We ran ωB97M-V//ωB97X-D3(BJ) on the gas-phase ion-pair formation e⁻ + nBuOH → CH3CH2CH2CHOH⁺ + H⁻ + e⁻ (parent molecule: 1-butanol) (remark: not checked against measurements) and found that its 0 K thermochemical limit for the reaction is 9.60 eV. When the gas-phase ion-pair formation e⁻ + SnH3(NHtBu) → SnH3⁻ + NHtBu⁺ (rearranged) + e⁻ is calculated with r2SCAN-D4//ωB97X-D3(BJ) (remark: not checked against measurements), the 0 K thermochemical limit for the reaction is 5.81 eV. We ran ωB97M-V//ωB97X-D3(BJ) on the gas-phase dissociative ionization e⁻ + MoCl(PMe3) → Mo(PMe3) + Cl⁺ + 2 e⁻ (remark: not checked against measurements; a ground state's spin is unsure) and found that its 0 K thermochemical limit for the reaction is 18.04 eV. When the gas-phase ion-pair formation e⁻ + GaH2(NHMe) → GaH2⁻ + NHMe⁺ (rearranged) + e⁻ is calculated with r2SCAN-D4//ωB97X-D3(BJ) (remark: not checked against measurements), the 0 K thermochemical limit for the reaction is 8.57 eV. We ran B2GP-PLYP-D3(BJ)//ωB97X-D3(BJ) on the gas-phase dissociative electron attachment e⁻ + TaCl4(OiPr) → TaCl4⁻ + OiPr (remark: not checked against measurements; a ground state's spin is unsure) and found that its 0 K thermochemical limit for the reaction is 2.70 eV. When the gas-phase dissociative ionization e⁻ + SiH2FI → SiH2F⁺ + I + 2 e⁻ is calculated with B2GP-PLYP-D3(BJ)//ωB97X-D3(BJ) (remark: not checked against measurements), the 0 K thermochemical limit for the reaction is 11.28 eV. We ran ωB97M-V//ωB97X-D3(BJ) on the gas-phase dissociative electron attachment e⁻ + IrMeCl → IrCl + CH3⁻ (remark: not checked against measurements; a ground state's spin is unsure) and found that its 0 K thermochemical limit for the reaction is 2.55 eV. We ran r2SCAN-D4//ωB97X-D3(BJ) on the gas-phase DEA reaction CH$_{2}$SiH$_{3}$ + e⁻ → SiH$_{3}$CH + H⁻ (parent molecule: silylmethyl radical) (remark: not checked against measurements) and found that its 0 K thermochemical limit for the reaction is 3.64 eV. When the gas-phase ion-pair formation e⁻ + GeMe3(NHtBu) → GeMe3⁻ + NHtBu⁺ (rearranged) + e⁻ is calculated with PBE0-D3(BJ)//ωB97X-D3(BJ) (remark: not checked against measurements), the 0 K thermochemical limit for the reaction is 7.21 eV. When the CF⁻ + Br dissociation channel of electron attachment to an isolated CFBr molecule is calculated with ωB97M-V//ωB97X-D3(BJ) (remark: not checked against measurements), the 0 K thermochemical limit for the reaction is 2.20 eV. We ran r2SCAN-D4//ωB97X-D3(BJ) on the gas-phase ion-pair formation e⁻ + TiMe → Ti⁺ + CH3⁻ + e⁻ (remark: not checked against measurements) and found that its 0 K thermochemical limit for the reaction is 9.02 eV. When the gas-phase DEA reaction SOF$_{2}$ + e⁻ → SOF + F⁻ is calculated with ωB97M-V//ωB97X-D3(BJ) (remark: not checked against measurements), the 0 K thermochemical limit for the reaction is 0.68 eV.